- NaCuZrTe3 in Pnma, orthorhombic, (001)-oriented surface, 10.8 Å film: HSE06 hybrid DFT surface energy 0.25 J/m²
- V3C in Pnma, orthorhombic, (010)-oriented surface, 13.1 Å film: r2SCAN meta-GGA density of states within about 0.2 eV of the Fermi level 0.869 states/eV per atom
- Hf4CN in I41md: optB88-vdW density of states within about 0.4 eV of the Fermi level 0.493 states/eV per atom
- Hf3Ti2C2N3 in R-3m, rhombohedral, neutral Ti-on-Hf antisite (next to 6 N), 40-atom cell: r2SCAN meta-GGA mean outward shift of the defect site's first shell of neighbours -0.018 Å, largest shift of a host atom 0.045 Å
- SrSiBi2O8 in P-3, trigonal: WC volume 13.7 Å³ per atom
- CsKNiC4N4 in C2/c, monoclinic, neutral K-site vacancy, 44-atom cell: PBEsol+U net spin moment of the cell 1 μB, largest spin moment on one atom 0.508 μB
- MgCd2ZnTe4 in P-42m, tetragonal: HSE06 hybrid DFT energy of formation -0.70 eV per atom
- Y3Sc2In3N8 in Cm, neutral N vacancy (site 4 of 8), 32-atom cell, from the pure elements: DFT (PBEsol) defect formation energy 2.23 eV
- CaMg5Se6 in P31m, trigonal: HSE06 hybrid DFT energy of formation -1.50 eV per atom
- calcium titanate-type magnesium aluminate, Al-site W, 1 in 12: DFT (PBEsol) net spin moment of the cell 3 μB, largest spin moment on one atom 1.513 μB
- LaRh2P2 in P4/nmm, (100) surface, 8.3 Å film: r2SCAN meta-GGA density of states within about 0.2 eV of the Fermi level 0.380 states/eV per atom
- Mo2VSe5Te in Cm, monoclinic, two-dimensional (2D) nanosheet, 1 layer: rVV10 cleavage energy 0.46 J/m²